First-principles data

| formula | space group | system | theory | remark | result |
|---|---|---|---|---|---|
| Cs2 H6 In1 Na1 | Fm-3m | - | PBEsol+D3(BJ)-ATM | - | minimum optical phonon frequency ω_min at the Γ point (imaginary modes negative) 80.82 cm-1; average high-frequency dielectric constant 4.261; isotropically averaged refractive index n(λ → ∞) 2.064; n_e − n_o 0.000 |
| ordered MgS0.5Se0.5 | P-4m2 | under biaxial strain of +0.5% in the (100) plane | DFT (r2SCAN) | - | minimum optical phonon frequency ω_min at the Γ point (imaginary modes negative) 108.5 cm-1; lattice thermal conductivity (κ_xx + κ_yy + κ_zz)/3 at 300 K 20.85 W m-1 K-1; phonon thermal conductivity κ_ph in the plane normal to c at 300 K 22.38 W m-1 K-1; c-axis component of the lattice thermal conductivity tensor at 300 K 17.77 W m-1 K-1; isotopically pure lattice thermal conductivity κ_pure at 300 K, averaged over x, y and z 22.34 W m-1 K-1 |
| Bi1 I6 Rh1 | C2 | - | r²SCAN+D3(BJ) | - | minimum optical phonon frequency ω_min at the Γ point (imaginary modes negative) 18.77 cm-1 |
| Eu1 Mn2 P2 | P-3m1 | - | PET-OMat-S (machine-learned potential) | - | minimum optical phonon frequency ω_min at the Γ point (imaginary modes negative) 127.9 cm-1 |
| MgTe | R-3m | -1% uniaxial strain along [11-20] | rev-vdW-DF2 | - | minimum optical phonon frequency ω_min at the Γ point (imaginary modes negative) 59.70 cm-1; lattice thermal conductivity (κ_xx + κ_yy + κ_zz)/3 at 300 K 5.412 W m-1 K-1; phonon thermal conductivity κ_ph in the plane normal to c at 300 K 7.400 W m-1 K-1; c-axis component of the lattice thermal conductivity tensor at 300 K 1.436 W m-1 K-1; isotopically pure lattice thermal conductivity κ_pure at 300 K, averaged over x, y and z 5.548 W m-1 K-1 |
| Cu4 Y1 Zn2 | I4/mmm | - | hybrid DFT (HSE06) | - | minimum optical phonon frequency ω_min at the Γ point (imaginary modes negative) 97.54 cm-1 |
| Cs2 Na1 Nb1 Se4 | I-42m | - | DFT (LDA) | - | minimum optical phonon frequency ω_min at the Γ point (imaginary modes negative) 37.93 cm-1 |
| Co1 Cr1 Ni2 | P4/mmm | in the CrCoPt2 lattice | HISS | doubtful: it relaxed to a cell whose proportions differ from the given one's by over 8% | minimum optical phonon frequency ω_min at the Γ point (imaginary modes negative) 130.1 cm-1 |